Simulation summary

## CoSn (space group P6/mmm), (11-20) surface
r2SCAN meta-GGA results
surface energy: 1.3 J/m²

## Co5O8 (space group C2/m), Vac(O) (q = 0) center, O-rich regime
r2SCAN meta-GGA results
formation energy: 2.4 eV